Calculated properties

Formula  Symmetry  System  Method  Remark  Strain along the (001) plane normal [%]
rutile tin(IV) oxide  No. 136  +3% isotropic strain within the (001) plane  PBEsol  -  -1.882
Ge2Si  No. 141  +2% isotropic strain within the (001) plane  PBEsol  -  -1.605
IrO2  P42/mnm  -1.2% biaxial strain in the (001) plane  PBEsol  -  0.769
ordered AlP0.5As0.5  No. 115  +1.5% isotropic strain within the (001) plane  PBEsol  -  -1.560
Ruddlesden-Popper distrontium titanate  No. 139  -2% isotropic strain within the (001) plane  PBEsol  -  1.377
HfSiC2  P-4m2  +1% biaxial strain in the (001) plane  r2SCAN  -  -0.873
Cu2BaSe2  No. 139  -0.5% isotropic strain within the (001) plane  r2SCAN  -  0.445
α-anhydrous beryllium sulfate  -  -1% isotropic strain within the (001) plane  PBEsol  -  0.556
LiBGeO4  I-4  -0.8% biaxial strain in the (001) plane  PBEsol  -  0.829
InBN2  No. 115  +0.5% isotropic strain within the (001) plane  PBEsol  -  -0.362
SnGeSi4  No. 119  +3% isotropic strain within the (001) plane  PBEsol  -  -2.544
sphalerite (zinc monosulfide)  -  +1.2% isotropic strain within the (001) plane  PBEsol  doubtful  -1.486
ordered Si0.5Ge0.25Sn0.25  No. 115  -0.5% isotropic strain within the (001) plane  r2SCAN  -  0.366
LaSF (lanthanum sulfofluoride)  No. 129  +1.5% isotropic strain within the (001) plane  PBEsol  -  -1.568